At the DFT-r2SCAN level, Cd2C2O3SI4 (P1, #1) shows a net magnetization of 0.00 Bohr magnetons per atom.
According to DFT-r2SCAN, Hf5Zr3N2 (Ibam) has an incompressibility of 133 GPa.
At the DFT-HSE06 level, PbGe7O16 (C2, #5) (nonmagnetic calculation) shows a density of 4.11 g/cm3.
At the r2SCAN+D3 level, Co3CuGa4 (Im-3m) shows a site magnetic moment (max.) of 0.84 μB, a magnetic polarization J of 0.28 T, a magnitude of the spin polarisation P at the Fermi energy of 7 % and an energy by which FM order is favored over the best competing order of 11 meV per magnetic atom.
According to DFT-r2SCAN, the (110) facet of B2 BeCo (nonmagnetic calculation) has a workfunction of 5.07 eV.
According to r2SCAN+rVV10, Sn4Ba4Cs (Pmmn, #59) has a formation energy of -0.74 eV atom⁻¹.
According to r2SCAN+rVV10, the (121) facet of Sr3BSbN2 (Pnma, #62) has an ionisation energy of 2.83 eV.
According to DFT-HSE06, KCuIr2S4 (R3m) has a calculated bandgap of 1.62 eV.
At the r2SCAN+rVV10 level, Ga3Hf6Ge5Si2Te2 (I-4m2, #119) shows an atomic volume of 18.6 Å3/atom.
According to DFT-r2SCAN, SiS2 (C2, #5) has a formation energy of -0.72 eV atom⁻¹. In the lab, SiS2 (Ibam) shows a formation enthalpy of -250.6 kJ/mol (298 K).
According to DFT-r2SCAN, BiY2Sb (P4/mmm, #123) has a formation energy of -1.26 eV atom⁻¹.
At the DFT-HSE06 level, CdB2O4 (P6_3, #173) shows a calculated minimum direct energy gap of 5.40 eV, a density of 5.38 g/cm3 and a formation energy with respect to competing phases of 25 meV/atom.
According to DFT-HSE06, Hg2SnSiP4 (I-4) has a calculated minimum direct energy gap of 1.17 eV.
According to r2SCAN+rVV10, orthorhombic MoO3 (nonmagnetic calculation) has a density of 4.83 g/cm3 and a cohesive energy (E_coh) of 5.71 eV atom⁻¹. As measured, MoO3 (Pnma) has a density of 4.69 g/cm³ (298 K). As measured, MoO3 (rhombic, Pnma) has a cohesive energy of 5.5367 eV per atom (0 K).
According to DFT-r2SCAN, Al4ZnBaSi2 (R3m, #160) has a net magnetization of 0.00 Bohr magnetons per atom.
At the r2SCAN+rVV10 level, Zn3PbSn2P6 (Fdd2) shows a rigidity modulus of 41 GPa and a Young's modulus E of 104 GPa.